## ruthenium(VI) oxide(11-20) surface in P6322, 7.1 Å thick film
HSE12 results
remark: doubtful
theoretical band-gap energy: 0.32 eV